Calculated properties

Formula	Space group	Method	Remark	m_e* [m_e]
InS₂Sc	R-3m	hybrid DFT (HSE06)	-	0.67
CaMnF6	R-3m	DFT-PBEsol	-	4.76
ordered Al₀.₇₅Ga₀.₂₅P₀.₂₅As₀.₂₅Sb₀.₅	Amm2	r2SCAN+D4	-	0.14
ZnSnS3	R-3	DFT-PBEsol	-	0.14
F₆Li₂Pb	P-31m	DFT (r2SCAN)	-	0.88
In2Ga3P3Se3	Pmm2	AM05	-	0.11
KO₂Rh	P-3m1	DFT-PBEsol	-	1.03
BeMg₂Te₄Zn	P-42m	r2SCAN+D3(BJ)-ATM	doubtful	0.22
LaGeTaO6	P-31c	DFT (LDA)	-	1.02
CsBaHgSb	F-43m	DFT (LDA)	-	0.16
BrGaO₄Sb₂	P4/mmm	DFT (LDA)	-	0.26
AlIn₂N₄Y	Cmmm	DFT (r2SCAN)	-	0.14
Al₂S₂Se	Imm2	mBJ	-	0.46
Tl2Ga2S3Se	Cm	vdW-DF-C09	-	0.63
Bi₂O₆PbSn	R3	DFT (LDA)	-	0.79
ordered Rb₀.₅K₀.₅AuSe₀.₇₅S₀.₂₅	Imm2	DFT (r2SCAN)	-	0.41
ordered AlAs₀.₄Sb₀.₆	R3m	DFT (r2SCAN)	-	0.19
Se₂Sr₃Te	P-3m1	PBEsol+D3	-	0.35
ClHN₂Sr₄	R-3m	r2SCAN+D3(BJ)-ATM	-	0.81
BaPb₃Te₄	Cmmm	DFT (r2SCAN)	doubtful	0.16
ordered Ge₀.₁Si₀.₉	R3m	TPSS	-	0.26
MgO₆Ta₂	Imm2	DFT (r2SCAN)	-	0.77
ordered Ga₀.₈Al₀.₂Sb₀.₆As₀.₄	Imm2	DFT (r2SCAN)	-	0.04
BiIn₃Te₄Zn	P1	DFT-PBEsol	-	0.05